Computed values

At the phonons alone in r²SCAN, at 300 K level, Y3MgN (Pm-3m) shows a mean free path of electrons at 300 K of 3.6 nm. According to r²SCAN, averaged at 300 K, trigonal Cd$_{2}$PtTe$_{2}$Br$_{4}$ (P-3m1) has a mean hole mass of 1.10 mₑ. According to DFT-r2SCAN, orthorhombic Sr$_{2}$Mg$_{2}$Zn (Immm) has a volume of 32.1 Å³ per atom. At the r²SCAN+rVV10 level, tetragonal Zr$_{2}$Ir (I4/mcm) shows a mean absorption of a small sphere in water from 700 to 1350 nm of 5.0 μm² per μm³ and a mean absorption of a small sphere in water from 400 to 700 nm of 13.9 μm² per μm³.